compound, symmetry, theory, remark, result, experiment
AlTiTaO6, P42nm, r2SCAN+U, -, "calculated smallest direct band-gap energy Eg,dir 2.62 eV", -
SnSe, P4/nmm, HSE06 hybrid DFT, -, "calculated smallest direct band-gap energy Eg,dir 0.37 eV", SnSe (Pnma): smallest direct gap = 1.3 eV
BaBe2P2, I4/mmm, HSE06 hybrid DFT, -, "calculated smallest direct band-gap energy Eg,dir 0.90 eV; theoretical density 4.04 g/cm³; E_hull (compound itself excluded from the hull) -200 meV/atom", -
CrTh2VS6, P2_1/m, r2SCAN meta-GGA, -, "calculated smallest direct band-gap energy Eg,dir 0.57 eV", -
TlAuI2, P4_2/m, HSE06 hybrid DFT, -, "calculated smallest direct band-gap energy Eg,dir 3.84 eV; theoretical density 4.93 g/cm³; E_hull (compound itself excluded from the hull) 54 meV/atom", -
CsHoZnSe3, Cmcm, HSE06 hybrid DFT, 4f levels left out, "calculated smallest direct band-gap energy Eg,dir 3.11 eV", -
AcICl3, P2_1/m, HSE06 hybrid DFT, -, "calculated smallest direct band-gap energy Eg,dir 2.29 eV", -
NaScS2, R-3m, r2SCANh, -, "calculated smallest direct band-gap energy Eg,dir 3.55 eV; theoretical density 2.74 g/cm³; E_hull (compound itself excluded from the hull) -171 meV/atom", -